Calculated properties

Within r2SCAN, LaY2Ir7B2 in R-3m is found to have a bulk elastic modulus of 219 GPa. H2Mg8O9 in Cm was studied in r2SCAN+rVV10, where its bulk elastic modulus equals 137 GPa. Pt2Si2Th in P4/nmm was studied in r2SCAN, where its bulk elastic modulus equals 181 GPa. Within r2SCAN, CaF6Ni in R-3 is found to have a bulk elastic modulus of 61 GPa. KGd2CuS4 in Cmcm was studied in r2SCAN, where its bulk elastic modulus equals 56 GPa. CsF5PdZn in Imma was studied in r2SCAN+rVV10, where its bulk elastic modulus equals 50 GPa. Within r2SCAN+rVV10, AuNaS in P4_2/ncm is found to have a bulk elastic modulus of 39 GPa. Within r2SCAN+rVV10, Ag2AsAuS4 in Pmn2_1 is found to have a bulk elastic modulus of 51 GPa. Within r2SCAN, Mo3Be in Cmcm is found to have a bulk elastic modulus of 248 GPa. Within r2SCAN, NdOs3Si3Th in P4/nmm is found to have a bulk elastic modulus of 126 GPa. Within r2SCAN, C4Ta3V in Pm-3m is found to have a bulk elastic modulus of 318 GPa. Co3GdNi2 in P6/mmm was studied in r2SCAN, where its bulk elastic modulus equals 140 GPa.